Calculated properties

| Formula | Space group | Theory | Remark | Highest optical phonon frequency at Γ [1/cm] |
|---|---|---|---|---|
| HgNaSbO4 | I-4 | hybrid DFT (HSE06) | doubtful: it relaxed to a cell whose proportions differ from the given one's by over 8%; without LO-TO splitting | 748 |